{"formula": "gaseous AlCl3(NMe3)", "xc": "PBE0-D3(BJ)", "Al-Cl distance (centre to ligand) [Å]": 2.118, "Al-N distance (centre to ligand) [Å]": 2.004, "intrinsic atomic orbital charge on the central Al [e]": 0.95, "Bader charge on the central Al [e]": 2.44}
{"formula": "reactant adduct in the vapor-phase ligand-exchange step MoOCl4 + AlH(CH3)2 → MoH(O)Cl3 + Al(CH3)2Cl", "case": "multiplicity = 1", "xc": "ωB97X-D3(BJ)", "Al-Cl distance (bond that the reaction forms) [Å]": 2.32, "Al-Cl Mayer bond order (bond that the reaction forms)": 0.49}
{"formula": "gaseous AlCl(OSiH3)⁺", "case": "singlet, cation of: chloro(siloxo)aluminium", "xc": "ωB97X-D3(BJ)", "Al-Cl distance [Å]": 1.997, "Al-O distance [Å]": 1.602, "Cl-Al-O angle [degrees]": 180}
{"formula": "the transition state of the gas-phase silylation Al(CH3)2Cl + SiH4 → Al(SiH3)(CH3)2 + HCl", "case": "singlet path", "xc": "ωB97X-D3(BJ)", "Al-Cl distance (breaking bond) [Å]": 2.48, "Al-Cl Mayer bond order (breaking bond)": 0.46, "H-Si distance (breaking bond) [Å]": 2.12, "H-Si Mayer bond order (breaking bond)": 0.20, "Al-Si distance (forming bond) [Å]": 2.53, "Al-Si Mayer bond order (forming bond)": 0.66}
{"formula": "MoOCl4 + Al(C2H5)3 → MoO(C2H5)Cl3 + Al(C2H5)2Cl ligand-exchange transition state in the gas phase", "case": "via the spin-singlet route", "xc": "ωB97X-D3(BJ)", "Al-Cl distance (forming bond) [Å]": 2.16, "Al-Cl Mayer bond order (forming bond)": 0.89}
{"formula": "reactant adduct in the vapor-phase ligand-exchange step SiHCl3 + AlI3 → SiHCl2I + AlClI2", "case": "multiplicity = 1", "xc": "ωB97X-D3(BJ)", "Al-Cl distance (bond that the reaction forms) [Å]": 2.48, "Al-Cl Mayer bond order (bond that the reaction forms)": 0.42}
{"formula": "homogeneous gas-phase protolytic reaction between AlCl3 and CH3OH producing Al(CH3O)Cl2 and HCl", "xc": "ωB97X-D3(BJ)", "Al-Cl distance (reacting bond in the first reactant) [Å]": 2.07, "Al-Cl Mayer bond order (reacting bond in the first reactant)": 1.27, "Hirshfeld charge on the Al in the first reactant [e]": 0.54, "H-O distance (reacting bond in the second reactant) [Å]": 0.96, "H-O Mayer bond order (reacting bond in the second reactant)": 0.98}
{"formula": "the product complex of the gas-phase ligand exchange NbCl5 + AlH(CH3)2 → NbHCl4 + Al(CH3)2Cl", "case": "singlet", "xc": "ωB97X-D3(BJ)", "Al-Cl distance (bond that the reaction forms) [Å]": 2.29, "Al-Cl Mayer bond order (bond that the reaction forms)": 0.59}